[LDA] ordered GaP0.5Sb0.25As0.25 (I-4), neutral gallium on the arsenic site, 40 atoms per supercell: calculated widest DOS gap near the Fermi level EF = 0.345 eV, calculated energy of the lowest unoccupied state relative to the highest occupied state = 0.000 eV
[PBEsol] Na14Mn2O9 (P-3), neutral sodium monovacancy (site 3 of 3), 25 atoms per supercell (remark: doubtful): calculated widest DOS gap near the Fermi level EF = 0.266 eV